First-principles data

vdW-DF3-opt1 run on BiOS₂Sb (Cm) (remark: doubtful: it includes the strain energy of another functional's geometry) finished: E_mix (ref. Bi₂OS₂ and Sb₂OS₂, both C2/m) = -3.978 meV per atom